Compound; Space group; System; Functional; Remark; Result
an O vacancy with Mg in place of Hf beside it near the interface of amorphous HfO2 on amorphous SiO2; -; 0.3 Å into the amorphous HfO2 from interface 1; HSE06; "one site in one model; shallow levels aren't counted"; "stable charge with the Fermi level at the VBM of amorphous HfO2 0.00 e; stable charge with the Fermi level at the CBM of amorphous HfO2 -2 e"
amorphous In-Zn oxide (In:Zn = 1:1); -; "In atom (neighbours O at 2.11, 2.15, 2.26 and 2.28 Å; H at 1.76 Å; nearest metal Zn at 3.00 Å; 1.76 Å from the defect) at an O vacancy with one H 4.2 Å away (charge +1; as H on metal; the missing O was bonded to 3 In and 1 Zn; the metals nearest to the vacant site are In at 2.0 Å, In at 2.3 Å, In at 2.5 Å, Zn at 2.6 Å and Zn at 2.6 Å)"; LAK on r²SCAN geometries; "such values missed their lab check, which had only other elements; a learned potential made the glass"; "quadrupole coupling C_Q of ¹¹⁵In -256 MHz; field-gradient asymmetry η 0.52"
tantalum diboride; P6/mmm, no. 191; point defect Pd_B; optB86b-vdW on r²SCAN geometries; not checked against measurements; solution energy (against bulk Pd and bulk B) 1.98 eV
hafnium diboride; P6/mmm, no. 191; vacancy-mediated migration of Fe, substitutional on the Hf site, paired with V_Hf; optB86b-vdW on r²SCAN geometries; "the same calculation in r2SCAN missed its lab check; may not be converged with the cell's size; an upper bound"; activation energy of diffusion at a fixed vacancy concentration 4.95 eV
(101) face of alpha-cristobalite SiO2 carrying 4.9 hydroxyls per square nanometre as single silanols; -; "W atom (in C10H24N3O3W; bonded to 3 N, and to O of the surface) of the adsorbed product of the step O-W(NtBu)2(NMe2)* + O3 → O-W(NtBu)2(NMeCH2-OOOH)* (earlier: W(NtBu)2(NMe2)2 binds at O-H and loses NMe2 as HNMe2), coverage 0.61 × 10¹⁴ cm⁻²"; HSE06 ΔSCF on r²SCAN+rVV10 geometries; "its lab check passed, but had no case like this; its calibration, in a metal, may not carry over; the product may have lower forms; less sure for a transition metal in a compound"; core-level W 4f7/2 binding energy (from the vacuum level of the adsorbate-free surface, calibrated to one measured line) 39.51 eV
perovskite BaTiO3:Bi,Sc (4 Bi_Ba + 4 Sc_Ti per 8 f.u.); -; one SQS, stress-free, space group Cc, pseudocubic axes a ≤ b ≤ c, single domain at 0 K and fixed strain; LDA; "the same calculation in r2SCAN+rVV10 missed its lab check; the cell is polar, so this may be a frozen ferroelectric's response"; "lowest principal static permittivity 20.9; middle principal static permittivity 48.9; highest principal static permittivity 57.8"
the gas-phase ligand exchange ZrF4 + SiCl4 → ZrClF3 + SiCl3F; -; -; PBE0-D3(BJ)//ωB97X-D3(BJ); "not checked against measurements; part of the path wasn't followed, so the barrier may be higher"; transition-state enthalpy at 298 K (relative to the separated reactants, singlet path) 51.2 kJ/mol
hydroxylated w-ZnO(0001) with a bridging OH coverage of 5.6 nm⁻²; -; "C atom (bonded to 3 H and N; one of 4 alike) of intact adsorbed SiMe2(NMe2)2, coverage 0.92 × 10¹⁴ cm⁻²"; r²SCAN+rVV10; "the slab has an unscreened polarization field; a bond of the surface opens"; "shortest bond length C-H 1.09 Å; longest bond length C-H 1.10 Å; bond length C-N 1.48 Å; height above the adsorbate-free surface's top heavy atom 1.4 Å"